{"compound": "amorphous InGaZnO4", "system": "Ga atom (bonded to 4 O; 3.66 Å from the defect) at interstitial H (charge -1; as H on metal; nearest metals Ga at 1.9 Å, In at 1.9 Å, Ga at 3.2 Å, Ga at 3.2 Å and Ga at 3.4 Å)", "method": "r²SCAN", "remark": "such values missed their lab check; a learned potential made the glass; usually not the lowest form at this charge; includes a lasting rearrangement of the glass", "nuclear quadrupole coupling constant C_Q of ⁷¹Ga [MHz]": -14.0, "asymmetry η_Q of the quadrupole coupling tensor": 0.19}